Formula, System, Functional, Remark, Adsorption energy (negative values indicate binding) [eV], Adsorption energy difference from the bare surface (positive if weaker) [eV]
(CH3)2NNH2 adsorbed on Ru(0001) already carrying 9.8 CO adsorbates per square nanometre, periodic surface cell of 1.02 square nanometres, optB88-vdW//rev-vdW-DF2, "the same calculation in rev-vdW-DF2 missed its lab check on clean surfaces; the layer rearranges into a higher form than its reference, and a lower one may exist", -1.43, 0.37